Computed values

r2SCAN meta-GGA predicts that the (210) surface of YCu4Si2 (P42/mnm) has a surface energy of 1.53 J/m².

r2SCAN meta-GGA predicts that a (110) slab of CaGeO3 perovskite (Pnma, no. 62) has a surface energy of 1.24 J/m².

r2SCAN+rVV10 predicts that a (102) slab of RbLiO (Pnma, no. 62) has a surface energy of 0.51 J/m².

r2SCAN meta-GGA predicts that a (001) slab of Nb5GaC2 (Immm, no. 71) has a surface energy of 2.05 J/m².

r2SCAN meta-GGA gives the (103) surface of Mo3Si4 (I4/mmm) a surface energy of 2.50 J/m².

r2SCAN meta-GGA gives a (111) slab of Ti3GeO8 (C222, no. 21) a surface energy of 0.83 J/m².

r2SCAN meta-GGA predicts that a (0001) slab of C14 NbMn2 has a surface energy of 2.60 J/m².

r2SCAN meta-GGA predicts that the (118) surface of Ca2ScPt7As3 (I-4m2) has a surface energy of 1.19 J/m².

r2SCAN meta-GGA predicts that a (021) slab of La2Mo3O12 (C2/c, no. 15) has a surface energy of 0.54 J/m².

r2SCAN meta-GGA predicts that a (107) slab of SrZnBi2 (I4/mmm, no. 139) has a surface energy of 0.48 J/m².

r2SCAN meta-GGA predicts that a (11-23) slab of Al3O3N (R-3m, no. 166) (remark: may be polar) has a surface energy of 2.49 J/m².

DFT (PBEsol) gives a (20-21) slab of Zr5Te6 (P-3m1, no. 164) a surface energy of 0.88 J/m².

r2SCAN+U gives a (211) slab of MgMo2O4 (Fd-3m, no. 227) (remark: may be polar) a surface energy of 1.87 J/m².

r2SCAN+rVV10 predicts that a (013) slab of In3SnI5 (P212121, no. 19) (remark: perhaps lowered by a distortion) has a surface energy of 0.25 J/m².

r2SCAN meta-GGA gives a (10-11) slab of ZnInGaO4 (R3m, no. 160) (remark: may be polar) a surface energy of 1.16 J/m².

r2SCAN meta-GGA gives a (100) slab of CaY2O4 (Fd-3m, no. 227) (remark: may be polar) a surface energy of 1.60 J/m².

r2SCAN+rVV10 predicts that a (10-11) slab of Hf2CuAl3 (R-3m, no. 166) has a surface energy of 2.12 J/m².

DFT (PBEsol) predicts that a (110) slab of BaCuSn2 (Cmcm, no. 63) has a surface energy of 0.66 J/m².

r2SCAN meta-GGA predicts that a (001) slab of Cu2MgGeSe4 (I-42m, no. 121) (remark: may be polar) has a surface energy of 0.97 J/m².

r2SCAN meta-GGA gives the (103) surface of Ni3RhAl4 (P4/mmm) (no spin) a surface energy of 2.02 J/m².

r2SCAN meta-GGA predicts that the (001) surface of LuMg2Ir (Cmcm) has a surface energy of 0.96 J/m².

r2SCAN meta-GGA predicts that the (111) surface of OsAl3 (P42/mnm) (remark: may be polar) has a surface energy of 1.79 J/m².

r2SCAN meta-GGA predicts that a (11-20) slab of LuInO3 (P63cm, no. 185) has a surface energy of 1.04 J/m².

r2SCAN meta-GGA gives the (011) surface of Bi24V2O41 (P222) a surface energy of 0.60 J/m².

r2SCAN meta-GGA predicts that the (0001) surface of DyOF (R-3m) has a surface energy of 0.54 J/m².

r2SCAN meta-GGA predicts that the (10-13) surface of FeCo3Al2 (P-3m1) has a surface energy of 2.55 J/m².

r2SCAN+rVV10 predicts that a (100) slab of Ag2Te3 (Fdd2, no. 43) has a surface energy of 0.26 J/m².

r2SCAN+rVV10 predicts that a (120) slab of Cu2MgSiSe4 (Pmn21, no. 31) has a surface energy of 0.40 J/m².

r2SCAN+rVV10 gives a (010) slab of LaGeBi (Cmcm, no. 63) a surface energy of 0.92 J/m².

r2SCAN meta-GGA predicts that a (201) slab of Mg2Pd5Sn (Pbam, no. 55) has a surface energy of 1.31 J/m².

r2SCAN+rVV10 gives the (100) surface of Zn2GeTe4 (I-42m) a surface energy of 0.45 J/m².

r2SCAN meta-GGA gives the (170) surface of LaIrIn2 (Cmcm) a surface energy of 0.93 J/m².